DFT results

[HSE06] Ba2FeCuO4 (C2/m), at 4.5 GPa: net spin moment = 0.00 μB per atom
[AM05] FeAlGe (Pnma): net spin moment = 0.33 μB per atom
[vdW-DF-C09] Cs2IrF6 (Fm-3m), (111) plane strained biaxially by +1%: net spin moment = 0.11 μB per atom
[r2SCAN+rVV10] MnNiSeS3 (Cm): net spin moment = 0.44 μB per atom